DFT results

Compound & Case & Functional & Remark & Result \\
\hline
amorphous InGaZnO4 with 6.9 OH per nm² & Cl atom (bonded to B) of intact adsorbed BCl3, coverage 0.86 per nm² & HSE06 ΔSCF on r2SCAN+rVV10 geometries & not checked against measurements; one small patch, and a learned potential made the glass; the surface is metastable, as it has a lower form; a bond of the surface opens & Cl 2p3/2 core-level shift with respect to B-bound Cl in gaseous BCl₃ -2.79 eV \\
α-cristobalite SiO2(101) with 4.9 single silanols per nm² & Cl atom (in Cl3HHfInO2; bonded to Hf; accepting 2 H bonds from O) of the adsorbed product of the step In-O-H* + HfCl4 → In-O-HfCl3* + HCl (earlier: InMe3 binds at O-H and loses Me as CH4, then H2O replaces the grafted group's Me with OH, releasing CH4 (twice)), coverage 0.61 per nm² & PBEsol ΔSCF on r2SCAN+rVV10 geometries & not checked against measurements; the product may have lower forms & Cl 2p3/2 core-level shift with respect to Hf-bound Cl in gaseous HfCl₄ -1.19 eV \\
Ir(111), with a quarter layer of O in fcc hollows (2×2) & Cl atom (bonded to Ir of the surface) of reacted WCl6 (split into Cl5W (on Ir and O) and Cl (on Ir)), coverage 0.98 per nm² & RPBE ΔSCF on r2SCAN+rVV10 geometries & not checked against measurements; other products may be lower & Cl 2p3/2 binding energy shift relative to Cl bonded to W in gas-phase WCl₆ (work function of the adsorbate-free surface added) -3.13 eV \\
adsorbate-free Mo (110) facet & Cl atom (bonded to Al, and to Mo of the surface) of intact adsorbed AlMe2Cl, coverage = 0.89/nm2 & RPBE ΔSCF on r2SCAN+rVV10 geometries & not checked against measurements; at best metastable, as a reacted form is lower & core-level Cl 2p3/2 binding-energy shift (relative to Cl bonded to Al in gaseous AlMe2Cl, after adding the adsorbate-free surface's work function) -1.82 eV \\
a-Al₂O₃ (7.2 F/nm²) & Cl atom (bonded to Ta, and to Al of the surface; Cl-Ta 2.72 Å, Cl-surface Al 2.31 Å) of intact adsorbed TaCl5, coverage = 0.90/nm2 & r2SCAN ΔSCF on r2SCAN+rVV10 geometries & not checked against measurements; one small patch, and a learned potential made the glass; the surface is metastable, as it has a lower form; a bond of the surface opens & ΔEb(Cl 2p3/2) relative to the Ta-bound Cl site in an isolated TaCl₅ molecule (2.32 Å from its non-H neighbor) -0.20 eV; initial-state part of the Cl 2p3/2 shift (relative to Cl bonded to Ta in gaseous TaCl5, 2.32 Å from its heavy neighbour) 0.45 eV; final-state (screening) part of the Cl 2p3/2 shift (relative to Cl bonded to Ta in gaseous TaCl5, 2.32 Å from its heavy neighbour) -0.65 eV \\
hydroxylated monoclinic HfO₂(1̄11) surface (2.3 terminal OH/nm², 2.3 bridging OH/nm²) & Cl atom (in Cl3Hf; bonded to Hf, and to Hf of the surface; Cl-Hf 2.58 Å, Cl-surface Hf 2.73 Å) of the adsorbed product of the step O-H* + HfCl4 → O-HfCl3* + HCl, coverage = 0.76/nm2 & HSE06 ΔSCF on r2SCAN+rVV10 geometries & not checked against measurements; the product may have lower forms & Cl 2p3/2 core-level shift with respect to Hf-bound Cl in gaseous HfCl₄ -2.56 eV \\
Ru(0001), with a quarter layer of O in hcp hollows (2×2) & Cl atom (in Cl3OW; bonded to W) of reacted WOCl4 (split into Cl3OW (on O and Ru) and Cl (on Ru)), coverage 0.99 per nm² & RPBE ΔSCF on r2SCAN+rVV10 geometries & not checked against measurements; other products may be lower & Cl 2p3/2 binding energy shift relative to Cl bonded to W in gas-phase WOCl₄ (work function of the adsorbate-free surface added) -2.91 eV \\
adsorbate-free Cu (111) facet & Cl atom (bonded to Si; one of 2 alike) of intact adsorbed SiH2Cl2, coverage = 1.14/nm2 & PBEsol ΔSCF on r2SCAN+rVV10 geometries & not checked against measurements & Cl 2p3/2 binding energy shift relative to Cl bonded to Si in gas-phase SiH₂Cl₂ (work function of the adsorbate-free surface added) -2.35 eV \\
pristine RuAl (110) facet & Cl atom (bonded to Al and 2 Ru of the surface) of reacted BCl3 (split into BCl2 (on Ru) and Cl (on Al and Ru)), coverage = 1.00/nm2 & RPBE ΔSCF on r2SCAN+rVV10 geometries & not checked against measurements; other products may be lower & Cl 2p3/2 binding energy shift relative to Cl bonded to B in gas-phase BCl₃ (work function of the adsorbate-free surface added) -3.29 eV \\
Si(100)-(2×1) with the dangling bond of every dimer atom saturated by one H & Cl atom (in Cl3Ge; bonded to Ge; one of 3 alike) of reacted GeCl4 (split into Cl3Ge (on Si) and Cl (on Si)), coverage = 0.85/nm2 & HSE06 ΔSCF on r2SCAN+rVV10 geometries & not checked against measurements; other products may be lower & Cl 2p3/2 core-level shift with respect to Ge-bound Cl in gaseous GeCl₄ -2.87 eV \\
bare NiSi(010), in the setting Pnma, whose b is the shortest axis & Cl atom (in Cl2Sn; bonded to Sn, and to 2 Ni of the surface) of reacted SnCl4 (split into Cl2Sn (on Ni and Si) and 2 × Cl (on Si)), coverage 0.89 per nm² & PBEsol ΔSCF on r2SCAN+rVV10 geometries & not checked against measurements; the thin slab distorts; the surface is metastable, as it has a lower form; other products may be lower & Cl 2p3/2 binding energy shift relative to Cl bonded to Sn in gas-phase SnCl₄ (work function of the adsorbate-free surface added) -3.21 eV \\
clean monoclinic ZrO₂(1̄11) surface & Cl atom (in AlCl2; bonded to Al, and to Zr of the surface) of reacted AlCl3 (split into AlCl2 (on O and Zr) and Cl (on Zr)), coverage = 0.75/nm2 & HSE06 ΔSCF on r2SCAN+rVV10 geometries & not checked against measurements; other products may be lower & Cl 2p3/2 core-level shift with respect to Al-bound Cl in gaseous AlCl₃ -2.12 eV \\
AlN(0001), with NH2 on three in four of the top Al atoms and NH3 on the rest & Cl atom (bonded to Al of the surface; accepting 4 H bonds from N) of reacted Si2Cl6 (split into Cl5H2NSi2 (with NH2 from the slab, with no bond to the surface) and Cl (on Al)), coverage 1.00 per nm² & PBEsol ΔSCF on r2SCAN+rVV10 geometries & not checked against measurements; the slab has an unscreened polarization field; other products may be lower & Cl 2p3/2 core-level shift with respect to Si-bound Cl in gaseous Si₂Cl₆ -3.45 eV \\